Calculated properties

| compound | symmetry | theory | mean distance from the Ga site to its 12 nearest neighbours [Å] |
|---|---|---|---|
| Pd$_{2}$Ga | C2/m | r2SCAN | 2.799 |
| Ga$_{5}$Sn$_{2}$ | C2/m | PBEsol | 3.105 |
| Ca$_{3}$La$_{6}$BC$_{2}$Ga$_{3}$ | C2/m | r2SCAN | 3.648 |